Simulation summary

## orthorhombic Ru3Ir intermetallic (Imm2)
PET-OMAD-S (machine-learned potential) results
formation energy: 0.0 eV/atom

## orthorhombic Cs2SiP2 (Ibam)
MACE-MPA-0 (machine-learned potential) results
formation energy: -0.5 eV/atom